Computed values

Compound, Space group, System, Theory, Remark, Result
K2YSbS4, No. 10, "neutral Y-on-K antisite (site 1 of 2), periodic cell with 32 atoms", r²SCAN+D3(BJ), "doubtful: the moment doesn't fit the electron count, so bands are partly filled on this k-mesh", net spin moment of the cell 0.648 μB; largest spin moment on one atom 0.235 μB
delafossite ScCuO2, No. 166, "Ta at the Sc position, substitution level 1/7", r2SCAN, "doubtful: the moment doesn't fit the electron count, so bands are partly filled on this k-mesh", net spin moment of the cell 0.679 μB; largest spin moment on one atom 0.597 μB
Rb5SrK2Zn4Ge4, No. 8, two solute atoms far from each other, HSE06, doubtful, net spin moment of the cell 0.000 μB
Sr4SSe3, P2/c, "Sb substituting for Se (site 3 of 3), 1 in 12", PBEsol+D3(BJ), "doubtful: the moment doesn't fit the electron count, so bands are partly filled on this k-mesh", net spin moment of the cell 0.722 μB; largest spin moment on one atom 0.435 μB
quadruple perovskite CaCu3Mn4O12, No. 204, "neutral Ca-on-Cu antisite, periodic cell with 40 atoms", r²SCAN+rVV10, "doubtful: the cells may be in different spin or electronic states, so their differences needn't come from the stated change", net spin moment of the cell 27 μB; largest spin moment on one atom 2.602 μB
1T-VSe2, P-3m1, "Br substituting for Se, 1 in 18", HSE06+D3(BJ), doubtful, net spin moment of the cell 4.034 μB; largest spin moment on one atom 1.614 μB
RbZn2BO3Br2, No. 155, "Ga at the Zn position, substitution level 1/8", PBEsol, -, net spin moment of the cell 1 μB
tetragonal SrTiO3, -, "neutral interstitial H, periodic cell with 40 atoms", WC, doubtful, net spin moment of the cell 0.001 μB; largest spin moment on one atom 0.000 μB
Lu2Te3, Fddd, "neutral Lu vacancy (site 2 of 2), 40-atom cell", HSE06, doubtful, net spin moment of the cell 0.250 μB; largest spin moment on one atom 0.034 μB
Ag2CO3, No. 174, "In at the C position (site 3 of 3), substitution level 1/6", r²SCAN+D3(BJ), -, net spin moment of the cell 1 μB; largest spin moment on one atom 0.074 μB
ordered BiSbSe1.5Te1.5, -, "neutral Sb-on-Te antisite (3-fold site) in a sheet, periodic cell with 20 atoms", HISS, -, net spin moment of the cell 1 μB; largest spin moment on one atom 0.225 μB
LiRuBi2O6, No. 14, "neutral vacancy on the Li sublattice, periodic cell with 40 atoms", r²SCAN+D3(BJ)-ATM, not the ground state, net spin moment of the cell 11 μB; largest spin moment on one atom 1.620 μB
Hg2Zn4SeTe5, P3m1, "neutral Te vacancy (site 3 of 5), 36-atom cell", PBEsol, "doubtful: the cell, or its vacuum, may be too small for this result", net spin moment of the cell 0.186 μB; largest spin moment on one atom 0.034 μB
ordered Hf0.5Zr0.5SnS4, No. 10, "neutral vacancy on the Sn sublattice (site 2 of 2), periodic cell with 24 atoms", vdW-DF-C09, -, net spin moment of the cell 0.001 μB; largest spin moment on one atom 0.000 μB
Ba2MnS3, No. 62, "Al at the Mn position, 12.5% Al substitution", r2SCAN, "not the ground state; doubtful: the moment doesn't fit the electron count, so bands are partly filled on this k-mesh", net spin moment of the cell 34.22 μB; largest spin moment on one atom 4.271 μB
Cs2ScAgF6, Fm-3m, "neutral Ag-on-Sc antisite, 40-atom cell", r2SCAN, -, net spin moment of the cell 2 μB; largest spin moment on one atom 0.465 μB
triclinic CuWO4, No. 2, "Nb at the Cu position, substitution level 1/4", HSE06, not the ground state, net spin moment of the cell 0.000 μB; largest spin moment on one atom 0.000 μB
B2 TiZn, No. 221, "neutral Ti-on-Zn antisite, periodic cell with 32 atoms", LDA, "doubtful: the moment doesn't fit the electron count, so bands are partly filled on this k-mesh", net spin moment of the cell 0.515 μB; largest spin moment on one atom 0.255 μB
Cs2MoOBr5, No. 107, "F at the O position, substitution level 1/4", SCAN0, -, net spin moment of the cell 5 μB
β′-MoO3, P21/c, "Ir substituting for Mo (site 1 of 2), 1 in 8", LDA, "doubtful: the moment doesn't fit the electron count, so bands are partly filled on this k-mesh", net spin moment of the cell 2.555 μB; largest spin moment on one atom 0.981 μB
ZrSiO4, I41/amd, "Sb substituting for Si, 1 in 6", r²SCAN+rVV10, -, net spin moment of the cell 0.993 μB; largest spin moment on one atom 0.133 μB
Sc5In2AlN8, C222, "neutral Sc vacancy (site 1 of 4), 48-atom cell", r2SCAN, "doubtful: the moment doesn't fit the electron count, so bands are partly filled on this k-mesh", net spin moment of the cell 1.692 μB; largest spin moment on one atom 0.234 μB
Pb2FeNbO6, No. 38, "neutral native O interstitial, periodic cell with 30 atoms", HISS, not the ground state, net spin moment of the cell 13.77 μB; largest spin moment on one atom 3.980 μB
SrBi2O4, No. 12, "Cd at the Bi position (site 1 of 2), substitution level 1/8", r²SCAN+rVV10, -, net spin moment of the cell 1 μB; largest spin moment on one atom 0.580 μB